DFT results

DD-RSH-CAM gives N on O's site in Ba2ScO3F (space group I4mm) (site 2a at 0 0 0.48) a transition level above valence band (+1/0) of 2.54 eV, a transition level below conduction band (+1/0) of 3.96 eV, a transition level above valence band (0/-1) of 3.64 eV and a transition level below conduction band (0/-1) of 2.86 eV.
r2SCAN+rVV10 with HSE06 band edges gives a mercury vacancy (V_Hg) in CuHgSeBr (space group Pmma) (Wyckoff position 2f (0.25, 0.5, 0.72), chemical potentials set by the host's decomposition products) (remark: further charges may be stable) a formation energy with Fermi level at valence band top (charge -2) of 2.88 eV.